Computed values

formula; space group; method; net magnetization [μB/atom]
Ca2Th2AsSe3; I4/mmm; r²SCAN+rVV10; 0.00